SiH3SiH2SiH2 adsorbed on Si-terminated CoSi2(111) precovered with 2.7 Me-amd per nm², 1.49 nm² cell, Me-amd: N,N'-dimethylacetamidinate by rev-vdW-DF2 (remark: the layer has a lower arrangement that the search missed) -> shortest Si-Co distance (adsorbate Si, surface Co) 2.34 Å, nearest-neighbor distance from adsorbate Si to surface Si 2.68 Å, maximum Si–H bond distance in the adsorbate 1.53 Å, longest Si–Si bond in the adsorbed species 2.36 Å
SiH₂I on CoSi(100) (Co/Si termination) precovered by 1,4-diisopropyl-1,4-diazabutadiene at 0.6 per nm², 1.56 nm² cell, iPr-dad: 1,4-diisopropyl-1,4-diazabutadiene by rev-vdW-DF2 -> shortest Si-Co distance (adsorbate Si, surface Co) 2.22 Å, nearest-neighbor distance from adsorbate Si to surface Si 2.62 Å, shortest H-Co distance (adsorbate H, surface Co) 1.58 Å, shortest I-Co distance (adsorbate I, surface Co) 2.64 Å, shortest I-Si distance (adsorbate I, surface Si) 3.09 Å, maximum Si–H bond distance in the adsorbate 1.75 Å